PtRhCuAl₃ (space group I4/mmm) by HSE06 hybrid DFT (remark: doubtful: the cell and its end members may not have kept one structure) -> enthalpy of mixing ΔH_mix from the P4/mmm end members Rh₂CuAl₃ and Pt₂CuAl₃ 19.03 meV per atom